Calculated properties

MACE-MPA-0 (machine-learned potential) run on Mn3Fe3GaSi (space group R3m) finished: bulk modulus = 163 GPa
PBEsol run on PbSiC2 (space group P3m1) finished: bulk modulus = 145 GPa